Computed values

- IrSi thermal ALD (IrCp(CO)2 → SiH3Cl) on IrSi(011) (Si-terminated, b < a < c), doses: 10 Pa for 2 s then 100 Pa for 10 s, with 5 s purges: a mean-field microkinetic model on RPBE//rev-vdW-DF2 (worse than guessing on published processes) (remark: this model missed its lab check; growth from the precursor alone may be false; the precursor already loosens a ligand as it lands; the model has no sink for the precursor's carbon, so any that stays limits growth; some by-products' volatility is assumed; unlimited, CVD-like growth from an endless supply of gas, off the film's composition, with solid C favoured) net Ir growth per cycle (400 °C) 0.41 atoms/nm², net Si growth per cycle (400 °C) 0.65 atoms/nm²
- the gas-phase reaction CH2CHNH2 → C2H2 + NH3: ωB97M(2)//PBE0-D3(BJ) (remark: not checked against measurements) reaction enthalpy at 298 K 133.0 kJ/mol
- the aqueous cleavage of the Si-Si bond of Si(SiH3)2(OH)-SiH3 (a cluster model of silicon) by water, 2 further explicit waters, in pure water, an alternative to the lowest path found, associative path: r2SCAN-D4/SMD//B3LYP-D4 (remark: this method missed its lab check) Gibbs energy barrier at 25 °C (largest rise from the reactants or any minimum reached first) 112.2 kJ/mol
- cubic TeZn (F-43m), N substituting for Te at the (111) coherent twin boundary, rotational twin, defect charge q = -1: r2SCAN (remark: not checked against measurements) segregation energy (on the site nearest the fault plane, negative if bound, from the side of the polar fault on which the guest's energy is lower) 0.039 eV, segregation energy (on the lowest site near the fault, negative if bound, from the side of the polar fault on which the guest's energy is lower) 0.006 eV
- gaseous CuMe2⁻, singlet, anion of: dimethylcopper: ωB97X-D3(BJ) Cu-C distance (center to ligand) 1.973 Å, C-Cu-C angle 180 degrees
- quartz (O2Si) (P3221), O self-interstitial, charge -1, C1 symmetry, atom: the defect's O, with 2 Si and 1 O as neighbours: HSE06 at r2SCAN's lattice single-atom (Einstein) wavenumber (stiffest axis, with all other atoms held) 658 cm-1
- Sm-doped polar orthorhombic HfO2 (Pca2₁) with Sm on 12.5% of cation sites and charge-compensating vacancies on 3.12% of O sites, zero external stress, one Hf28Sm4O62 SQS supercell, one domain, index 1 for the long axis and 3 for the polar axis, pointing along P relative to fluorite: PBEsol (remark: not checked against measurements) piezoelectric constant e33 -0.80 C/m², piezoelectric constant e31 -0.23 C/m², piezoelectric constant e32 -1.04 C/m², piezoelectric constant e15 0.22 C/m², piezoelectric constant e24 0.69 C/m²
- initially bare β-Si3N4(10-10), after adsorbing 3.0 HF per nm², 1.32 nm² cell: r2SCAN+rVV10 (remark: a rebuilt layer, which a real surface needn't reach) highest occupied level of the slab's upper half (relative to vacuum) -6.00 eV, lowest unoccupied level of the slab's upper half (relative to vacuum) -2.52 eV
- 4H-CSi, complex formed by Cl incorporated on the C sublattice and a vacant Si site, 4H polytype, charge +2, spin 3/2, on the hexagonal site of Si and the quasi-cubic site of C, about Cs symmetry, nucleus: C with 3 Si at 1.84 to 1.85 Å, with the most spin, mean of 3 alike: HSE06 (remark: a state with opposed spins is lower; the ground state is unsure) principal ¹³C hyperfine value (smallest in size) 11.3 MHz, principal ¹³C hyperfine value (middle in size) 11.5 MHz, principal ¹³C hyperfine value (largest in size) 75.6 MHz, core-polarization part of the isotropic ¹³C hyperfine coupling -24.6 MHz
- Ta2O5 in the amorphous state, one N2 molecule, at the bottleneck of one simulation cell, centered 2.17 Å from the nearest atom of the unperturbed glass, shortest guest–host contact N···O 2.43 Å: r2SCAN on r2SCAN+rVV10 geometries (remark: not checked against measurements; a learned potential made the glass; what the saddle joins is unconfirmed; the top is approximate, as no saddle converged) barrier to permeation (highest point of the easiest path through the glass, relative to the free gas) 2.96 eV, barrier to diffusion (highest point of the easiest path through the glass, relative to the lowest site) 2.38 eV
- P_Ti in Ti5Si3(0001) (Si/Ti-terminated, site depth 0.2 Å), relaxed P position: off-site: rev-vdW-DF2 height of P above the clean surface's top atoms -0.97 Å, displacement of P from the lattice site 1.81 Å, distance from P to the nearest Ti 2.34 Å, Bader charge of P -1.27 e, largest displacement of a host atom 0.23 Å
- bare cubic TaN(100), distorted, reaction H2 → H* + H* (on the surface's metal atoms), 1.54 nm² supercell: optB88-vdW//r2SCAN+rVV10 (remark: not checked against measurements; a structure isn't fully relaxed; its electronic state is in doubt; the ideal slab's distortion is peculiar to this cell) reaction energy (from the separated reactants to the adsorbed products) -0.94 eV
- interstitial H near the interface of amorphous Al2O3 on amorphous InGaZnO4, 5.2 Å into the amorphous Al2O3 from interface 2, bonded to 1 O at charge +1, bonded to 3 Al at charge -1: HISS (remark: one site in one model; its depth differs with its charge; the same calculation in HSE06 missed its lab check) effective correlation energy U (charge 0) -3.61 eV
- gas-phase dissociative ionization e⁻ + Ir(C5Me5)(CO)2 → Ir(C5Me5)(CO) + CO⁺ + 2 e⁻: B2GP-PLYP-D3(BJ)//ωB97X-D3(BJ) (remark: not checked against measurements; a ground state's spin is unsure) thermochemical threshold energy at 0 K 17.18 eV
- gas-phase reaction CoCp(CO)2 + Si(OH)(NH2)3 → Co(OSi(NH2)3)(CO)2 + CpH, second reactant: a molecular model of a silanol on nitride; surface modeled: silicon nitride: PW6B95-D3(BJ)//ωB97X-D3(BJ) (remark: not checked against measurements; the new group bends back onto the metal, which a surface may not allow; a ground state's spin is unsure) reaction enthalpy at 298 K 78.8 kJ/mol
- underdense amorphous InGaZnO4 of density 5.24 g/cm³, O atom (bonded to 2 Ga and 1 Zn; 3.49 Å from the defect) at interstitial H (charge -1; as H on metal; nearest metals Zn at 1.7 Å, Zn at 1.8 Å, Zn at 2.9 Å, In at 3.0 Å and Ga at 3.6 Å): r2SCAN (remark: not checked against measurements; a learned potential made the glass; usually not the lowest form at this charge; includes a lasting rearrangement of the glass; without the cell's charged background, about 0.2 eV higher per unit of positive charge; with the core hole its sign may differ) initial-state O 1s binding-energy shift (relative to its element's mean in the defect-free film) 0.66 eV, initial-state O 1s binding-energy shift (relative to the same atom without the defect) -0.06 eV
- antiparallel PtSe2 homobilayer switching from AbC AcB to AbC BaC stacking by interlayer sliding, in-plane lattice strained -2% along both axes, site letters run upward, cations lowercase and anions uppercase: LDA (remark: not checked against measurements) energy of a shear domain wall (Frenkel-Kontorova model) 0.976 eV/nm, energy of a tensile domain wall (Frenkel-Kontorova model) 1.678 eV/nm, width of a tensile domain wall (Frenkel-Kontorova model) 4.19 nm
- HfZrO4 (Pc), As migration by the interstitial mechanism, an ordered alloy, path: the lowest for long-range travel along one line, charge -1: r2SCAN (remark: a rival form or path lies close; not checked against measurements) lowest principal value of the saddle's elastic dipole less the ground state's orientation average (positive if it expands the crystal) -18.1 eV, middle principal value of the saddle's elastic dipole less the ground state's orientation average (positive if it expands the crystal) -1.6 eV, highest principal value of the saddle's elastic dipole less the ground state's orientation average (positive if it expands the crystal) 7.1 eV
- bare TiN(100), reaction Mo(NtBu)2(NMe2)2 → Mo(NtBu)2(NMe2)* + NMe2* (Mo(NtBu)2(NMe2)2 = bis(tert-butylimido)bis(dimethylamido)molybdenum) at a full inhibitor layer of trimethoxy(propyl)silane (bound by Si(nPr)(OMe)3 → SiC5H13O2* + CH3O*; 1.7 per nm²), 1.78 nm² cell, gas at 10 Pa: transition-state theory on optB88-vdW//r2SCAN+rVV10 (remark: not checked against measurements; its electronic state is in doubt; with estimated vibrations) log10 of the rate constant of the reaction from the adsorbed state in s⁻¹ (250 °C) -12.0
- [RhCl6]³⁻ anion in water, octahedral structure, 2S + 1 = 1: B3LYP-D4/C-PCM with 12 explicit outer waters mean bond length from Rh to Cl 2.403 Å, number of hydrogen bonds donated to the outer waters 0.00, number of hydrogen bonds accepted from the outer waters 12
- adsorbate-free Cu(111), S atom (bonded to 3 Cu of the surface) of reacted COS (split into CO (on Cu) and S (on Cu)), surface coverage 1.14 nm⁻²: r2SCAN ΔSCF on r2SCAN+rVV10 geometries (remark: its lab check passed, but had no case like this; other products may be lower) core-level S 2p3/2 binding energy (from the Fermi level, calibrated to one measured line) 160.59 eV
- hexagonal InN (P63mc), Si replacing N at the I1 fault, (0001) plane,, charge state -1: r2SCAN Bader charge of Si (on the site nearest the fault plane) -0.58 e, distance from Si to its nearest atom (on the site nearest the fault plane) 2.43 Å, Bader charge of Si (far from the fault) -0.60 e, distance from Si to its nearest atom (far from the fault) 2.427 Å
- tetragonal AuHf2 (I4/mmm), geometry optimized at the r²SCAN level: r2SCAN+SOC mean Fermi velocity 6.42 ×10⁵ m/s
- corundum (Al2O3), Cr at an interstitial site: DD-RSH-CAM (remark: the guest may have taken a host atom's site) distance from the Cr atom to its nearest neighbour, O (charge +4) 1.76 Å, distance from the Cr atom to its nearest neighbour, O (charge +3) 1.91 Å